PBE run on ordered GeS₀.₂Te₀.₈ (010) surface (Cm), film 8.3 angstroms in thickness finished: IP = 4.82 eV
PBEsol run on ordered Si₀.₅Ge₀.₅ (112̄0) surface (P3m1), 5.9 Å film with H-terminated surfaces finished: calculated minimum vertical band gap = 1.419 eV
PBE run on Pd2GeSi (Pmc21), Zn substituting for Si, 1 in 8 finished: unit-cell parameter a = 3.462 angstrom, lattice constant b = 6.340 angstrom, unit cell dimension c = 5.768 angstrom, average nearest-neighbor distance at the 8-coordinate dopant site = 2.711 angstrom, relative change in volume per atom = -0.007 %
PBE run on Ge2 Hf2 Ni1 Pt1 (R3m) finished: electron effective mass m* = 0.81 m_0
GFN1-xTB (tight binding) run on ordered Sn₀.₂₅Ge₀.₇₅ (P4̄m2) finished: average volume per atom = 26.1 Å³ per atom
MEAM (force field) run on MoPt2-type VPt₂ (001) surface (Immm), film 8.4 angstroms in thickness finished: surface energy per unit area = 2.90 J m-2
HSE06@PBE run on ordered Sn₀.₂₅Si₀.₂₅Ge₀.₅ (110) surface (I4̄2d), 8.4 Å film with H-terminated surfaces finished: calculated minimum vertical band gap = 1.724 eV
PBE run on Cr1 F3 (R3̄c), neutral F vacancy, cell size N_atoms = 32 finished: average outward displacement of the defect's nearest neighbors = 0.019 angstrom, largest atomic shift in the host crystal = 0.083 angstrom
PET-OMAD-S (machine-learned potential) run on Mo2 Nb1 (P3̄m1) finished: C44 = 91.72 GPa, Poisson's ratio (Voigt–Reuss–Hill average) = 0.349
HSE06@PBE run on tetragonal ZrO₂ finished: calculated widest band gap in the vicinity of the Fermi level = 6.068 eV, calculated energy gap between occupied and unoccupied states = 6.068 eV; vs experimental value: band gap = 5.8 eV (tetragonal)
MACE-MPA-0 (machine-learned potential) run on As3 Hg4 Rb1 (P4/mmm) (remark: doubtful: it relaxed to a cell whose proportions differ from the given one's by over 8%) finished: formation energy = -0.01 eV/atom
r²SCAN run on Ni2 Ru1 Si6 (Immm) (remark: doubtful: it includes the strain energy of another functional's geometry) finished: formation energy = -0.39 eV/atom
PBEsol run on Hf2Zr3C2N3 (Immm), (010) surface, 6.8 Å film finished: average nearest-neighbor distance = 2.223 angstrom, distance between the top and bottom atomic planes of the slab = 4.704 angstrom, shortest interatomic distance = 2.148 angstrom
PET-OMat-S (machine-learned potential) run on Lu1 O8 V2 Y1 (I4̄) finished: compression modulus = 144 GPa
PBEsol run on α-quartz SiO₂ (0001) surface (P3₂21), film 9.1 angstroms in thickness finished: surface energy per unit area = 2.38 J m-2; vs experimental value: SiO2 (quartz, P3121): mean surface energy = 0.78 J/m² (powder)
PBE run on Cd3Hg2Zn2Te7 (R3m), Sb substituting for Te (site 3 of 7), 4.76% Sb finished: unit-cell parameter a = 4.586 angstrom, unit cell dimension c = 79.22 angstrom, average nearest-neighbor distance at the 4-coordinate dopant site = 2.776 angstrom, relative change in volume per atom = -0.375 %